First-principles data

We ran ωB97M-V//PBE0-D3(BJ) on the gas-phase reaction LaCl2(NMe2) → LaCl2 + NMe2 (remark: not checked against measurements) and found that its bond dissociation enthalpy at 298 K is 372.8 kJ mol⁻¹, its free energy change ΔG for the reaction at 298 K, 1 bar is 322 kJ mol⁻¹, its free energy change ΔG for the reaction at 500 K, 1 bar is 285 kJ mol⁻¹ and its free energy change ΔG for the reaction at 700 K, 1 bar is 249 kJ mol⁻¹.

When Ti incorporated on the Zn sublattice in sphalerite zinc selenide is calculated with DD-RSH-CAM (remark: this method missed its lab check on levels), the luminescence band width at room temperature for capture of a hole by the defect with charge 0 is 0.31 eV.

We ran ωB97M-V/C-PCM//B3LYP-D4 on the aqueous cleavage of the Hf-O bond of Hf(OH)3-OZr(OH)3 (a cluster model of doped or mixed HfO2) by OH⁻ (3 further explicit waters, etchant at 1 mol/L, hydrolysis) (remark: this method missed its lab check; the metal has fewer neighbors than in many solids, so may react far more easily than its film; the metal may hold too few waters; ωB97M-V's barriers on metals are below measured ones; forms with a further bridge, which can be much lower, were left out) and found that its activation free energy at 25 °C (largest rise from the reactants or any earlier minimum) is 64.0 kJ mol⁻¹ and its base-10 logarithm of the per-bond Eyring rate in s⁻¹ at 25 °C and an etchant concentration of 1 mol L⁻¹ is 1.6.

We ran PBEsol (partly with r2SCAN force constants) + T-matrix and Boltzmann transport on La incorporated on the Al sublattice in α-aluminum oxide (1 x 10^20 uncharged defects per cm³, lanthanum relaxed away from the ideal site) (remark: the same calculation in r2SCAN missed its lab check; may not be converged in the phonon mesh) and found that its lattice thermal conductivity perpendicular to the c axis at room temperature is 24.5 W/(m K) and its lattice thermal conductivity along the c axis at room temperature is 24.9 W/(m K).

We ran transition-state theory on RPBE//r2SCAN+rVV10 on the reaction Ru(dmbd)(CO)3 → C9H9O3Ru* + H* (dissociative adsorption; dmbd = 2,3-dimethylbutadiene) on adsorbate-free Ru(0001) (1.01 nm² simulation cell) (remark: r2SCAN+rVV10 missed its lab check on barriers; a lower path may exist) and found that its log10 of the surface reaction rate constant in s⁻¹, starting from the adsorbed state, at 100 °C is -5.2, its log10 of the surface reaction rate constant in s⁻¹, starting from the adsorbed state, at 200 °C is -1.4, its log10 of the surface reaction rate constant in s⁻¹, starting from the adsorbed state, at 300 °C is 1.1 and its log10 of the surface reaction rate constant in s⁻¹, starting from the adsorbed state, at 400 °C is 2.9.

We ran LDA on RP Sr3Ti2O7 (film with +0.5% biaxial strain in the (001) plane, I4/mmm symmetry, ideal Ruddlesden-Popper frame with a ≤ b, single-domain state at constant strain and 0 K) (remark: the same calculation in r2SCAN+rVV10 missed its lab check) and found that its mean static relative permittivity is 130, its static dielectric constant perpendicular to the film is 25.9, its static relative permittivity along the a axis is 181, its static dielectric constant along b is 181 and its static relative permittivity along the c axis is 25.9.

When a cubic-derived (Fm-3m) HfO2 (111) film with 5 layers of metal ions and vacuum on both sides (at -3% biaxial strain, bare, held to its symmetry) is calculated with one-shot HSE06 on r2SCAN+rVV10 orbitals and geometries (remark: this method missed its lab check; keeps its phase only while its symmetry is held; the k-mesh can miss a band edge), the IP (bulk VBM, average of both sides) is 8.17 eV.

When an O atom (bonded to 3 In; 3.08 Å from the defect) at an O vacancy (charge 0; the missing O was bonded to 3 In; nearest metals In at 1.8 Å, In at 1.8 Å, In at 3.0 Å, In at 3.2 Å and In at 3.5 Å) in amorphous In-Ga-Zn-O (In:Ga:Zn = 10:1:1) is calculated with r2SCAN (remark: not checked against measurements; a learned potential made the glass; with the core hole its sign may differ), the initial-state O 1s core-level binding energy shift relative to the O average in the defect-free film is -0.21 eV and the initial-state O 1s core-level binding energy shift relative to the same atom in the defect-free structure is -0.19 eV.

We ran HSE06 on ZrRuSi (zirconium ruthenium silicide) (space group P-62m) (crystal structure from r2SCAN) and found that its average carrier speed at the Fermi level is 6.08 ×10⁵ m/s.

We ran PBEsol ΔSCF on r2SCAN+rVV10 geometries on a C atom (in C12H31AlN3; bonded to 2 H, N and C; C-N 1.45 Å, C-C 1.53 Å; one of 4 alike) of reacted Al(NEt2)3 (turned into C12H31AlN3 (with H from the slab, on O)) on α-cristobalite SiO2(101) surface with 4.9 single silanol groups per nm² (adsorbate coverage of 0.61 per nm²) (remark: not checked against measurements; other products may be lower) and found that its core-level C 1s binding-energy shift (relative to C bonded to 2 H, N and C in gaseous Al(NEt2)3) is 0.11 eV.

We ran HSE06 on an In atom (bonded to 4 O at 2.00 to 2.12 Å; 1.9 Å into the amorphous InGaZnO4 from the interface) in a stack of amorphous SiO2 on an amorphous InGaZnO4 substrate (remark: one small model of the interface) and found that its ground-state IAO charge of In is 1.25 e.

We ran rev-vdW-DF2//r2SCAN+rVV10 on the reaction Y* + 3 F* + C2H6(g) → Y vacancy + YF2(C2H5)(g) + HF(g) at a top Y atom (originally bonded to 8 F) on (010)-oriented YF3 surface (in-plane supercell area: 1.66 nm2) (remark: r2SCAN+rVV10 missed its lab check on which materials etch) and found that its total reaction energy per atom removed is 8.24 eV.

We ran ωB97M-V//ωB97X-D3(BJ) on the gas-phase electron–SiI4 collision process yielding the SiI3⁺ fragment ion, a neutral I atom and 2 free electrons (remark: not checked against measurements) and found that its 0 K thermochemical threshold energy is 10.00 eV.

When the formation of the Fe(CO)2⁺/NO⁻ ion pair in electron collisions with free Fe(CO)2(NO) molecules is calculated with B2GP-PLYP-D3(BJ)//ωB97X-D3(BJ) (remark: not checked against measurements), the 0 K thermochemical threshold energy is 7.79 eV.

When one Xe atom in hydrogen-free silicon oxycarbide glass with 9 atomic percent carbon (simulated as Si42C10O64) (closest guest–host pair Xe···O at 2.75 Å, in one cell's bottleneck, bounded by a ring of 10 Si, 1 C and 9 O and centred 2 Å from the nearest atom of the glass without the guest) is calculated with transition-state theory on r2SCAN+rVV10 (remark: not checked against measurements; the glass is a bond-switching model; uncertain by an order of magnitude or more; a real film may be far more permeable), the log10 P at 200 °C for that cell (dilute-gas permeability P in mol/(m·s·Pa)) is -36.5, the log10 P at 400 °C for that cell (dilute-gas permeability P in mol/(m·s·Pa)) is -29.9 and the log10 P at 900 °C for that cell (dilute-gas permeability P in mol/(m·s·Pa)) is -23.2.

We ran scalar-relativistic CCSD(T) on an isolated pair of neutral Xe and Hg atoms (lowest electronic state found, head-on collision, by centre-of-mass energy) (remark: not checked against measurements) and found that its apsis of the collision at 1000 eV is 0.786 angstrom and its apsis of the collision at 3000 eV is 0.576 angstrom.

We ran ωB97M-V/SMD//B3LYP-D4 on the first intermediate in the aqueous cleavage of the Ge-O bond of Ge(OH)F2-OGe(OH)3 (a cluster model of GeO2) by HF with H3O⁺ (3 further explicit waters, etchant at 1 mol/L, its parts already together, associative path; at this point: adduct) and found that its Ge(central)–O(leaving) Wiberg index is 0.66, its intrinsic atomic orbital (IAO) charge on the Ge center is 1.87 e and its net atomic charge of the leaving O from IAO population analysis is -0.90 e.

When Mo(110)/m-HfO2(010)/Mo(110) stack with an interstitial H (1.2 Å from the outermost electrode layer at interface 1, areal density 9.4×10¹³ cm⁻²) is calculated with HSE06 (remark: one site in one model; only its sign was checked against measurements), the ΔΦ_B,n (> 0 when the effective work function increases) is 0.00 eV.

We ran RPBE//rev-vdW-DF2 on an adlayer of SiCl on the Si termination of MnP-type RhSi(011) in the b < a < c setting (periodic surface cell of 1.58 square nanometres) (remark: not checked against measurements; at best metastable in rev-vdW-DF2) and found that its mean energy of formation per adspecies at a surface density of 11.4 nm⁻², relative to SiH4(g), HCl(g) and H2(g) is -0.37 eV.

When the gas-phase reaction ZnMe2(thf) → ZnMe2 + THF (thf: tetrahydrofuran) is calculated with PBE0-D3(BJ) (remark: not checked against measurements), the bond dissociation enthalpy at 298 K is 24.2 kJ mol⁻¹ and the reaction entropy at 298 K and 1 bar is 144 J/(mol K).

We ran r2SCAN on N occupying the oxygen site in underdense a-InGaZnO4 (ρ = 5.53 g cm⁻³) (O site, original bond lengths Ga–O 1.86 Å, Zn–O 1.94 Å, In–O 2.32 and 2.40 Å) (remark: a learned potential made the glass; not checked against measurements, and a related check on crystals missed; a single hole may be bound too weakly; one site in one model) and found that its (+/0) charge transition level below the CBM is 0.95 eV, its (0/-) charge transition level below the CBM is 0.73 eV, its (+/0) charge transition level above the VBM is 0.51 eV and its (0/-) charge transition level above the VBM is 0.72 eV.

We ran HSE06 on the complex formed by a monovacancy and a monovacancy in diamond cubic silicon (space group Fd-3m) (net spin moment: 1 μB for charge -1, 0 μB for charge -2) (remark: the spin is unsure; may be a broken-symmetry spin state) and found that its (-/2-) charge transition level above the VBM is 0.96 eV and its (-/2-) charge transition level below the CBM is 0.18 eV.

When the reaction ZnCl2(en)* + 2 H* (on O) → Zn vacancy holding 2 H + ZnCl2(en)(g) (en = ethylenediamine) at a top Zn atom (originally bonded to 3 O) on clean w-ZnO(10-10) (in-plane supercell area: 1.34 nm2) is calculated with ωB97M-V//r2SCAN+rVV10 (remark: not checked against measurements; a state may be metastable), the energy change on desorption of the etch product is 3.37 eV.

We ran HSE06 on r2SCAN geometries on an H atom (neighbours Ga at 1.55 Å (which has 4 O); nearest O at 2.44 and 2.47 Å) at an O vacancy holding two H (charge +2; as one H on metal and a hydroxyl; the missing O was bonded to 3 Ga; nearest metals Ga at 2.0 Å, Ga at 2.2 Å, Ga at 2.6 Å, Ga at 3.2 Å and Ga at 3.4 Å) in In-Ga-O in the amorphous phase (In:Ga at. ratio 1:5) (remark: such values missed their lab check, which had only other elements; a learned potential made the glass) and found that its ²H NMR quadrupolar coupling parameter C_Q is 0.082 MHz and its quadrupolar asymmetry parameter η_Q is 0.11.

When the F⁻ + SiHBr2⁺ ion-pair channel of gas-phase SiHFBr2 under electron impact is calculated with r2SCAN-D4//ωB97X-D3(BJ) (remark: not checked against measurements), the 0 K thermochemical threshold energy is 10.80 eV.

We ran RPBE on r2SCAN geometries on a disordered hcp Ru0.833Ir0.167 solid solution sheared by half of 1/3[1-100] across (0001) (segregation not included) (remark: not checked against measurements) and found that its generalized stacking fault energy is 867 mJ/m².

When a free pair of neutral niobium and tin atoms (lowest-energy electronic solution found, head-on encounter, energy as E_CM) is calculated with scalar-relativistic LDA (remark: not checked against measurements), the apsis of the collision at 1 eV is 1.964 angstrom, the apsis of the collision at 3 eV is 1.887 angstrom, the apsis of the collision at 10 eV is 1.716 angstrom, the apsis of the collision at 30 eV is 1.488 angstrom, the apsis of the collision at 100 eV is 1.203 angstrom and the apsis of the collision at 300 eV is 0.940 angstrom.

When a surface Mg atom (bonded to 5 O, and to W of the adsorbate; level with the adsorbate-free surface's top heavy atom) beside intact adsorbed W(CO)6 on clean (100) surface of MgO (adsorbate coverage of 0.71 per nm²) is calculated with PBEsol ΔSCF on r2SCAN+rVV10 geometries (remark: its lab check passed, but had no case like this; its calibration, in a metal, may not carry over), the binding energy E_b of the magnesium 2p3/2 level with respect to the vacuum level of the surface without adsorbates (calibrated to one measured line) is 53.61 eV.

We ran r2SCAN on an In atom (bonded to 5 O at 2.06 to 2.22 Å) (the lower in coupling of 2 such) in a-In2O3 (no defects, quench #3) (remark: such values missed their lab check, which had only other elements; a learned potential made the glass) and found that its nuclear quadrupole interaction constant C_Q(¹¹⁵In) is -211 MHz and its quadrupolar asymmetry parameter η_Q is 0.26.

We ran HSE06 on r2SCAN+rVV10 geometries on polar orthorhombic (space group No. 29) HfO2 with Si on 3.12% of cation sites and uncompensated V_O on 1.56% of the O sublattice (zero pressure, single Hf31SiO63 SQS realization, uniform (no nucleation or domain walls) switching via Pbcm with through-plane O displacement past the cations) and found that its calculated bandgap energy (at the transition state) is 2.3 eV.

When the reaction AlH(CH3)2Cl* + RuCl3* → Al(CH3)2Cl* + RuHCl3* on Al-terminated RuAl(100) is calculated with harmonic transition-state theory on RPBE//rev-vdW-DF2 (remark: the barrier may be far too high, as the path may not begin at the reactant's lowest pose), the log10 of the site-normalized backward rate constant in s⁻¹ at unit coverages, 300 °C is -0.7.

We ran B2GP-PLYP-D3(BJ)//ωB97X-D3(BJ) on the gas-phase ion-pair formation e⁻ + AuMe(PMe3) → Au(PMe3)⁺ + CH3⁻ + e⁻ (remark: not checked against measurements) and found that its 0 K thermochemical threshold energy is 8.85 eV.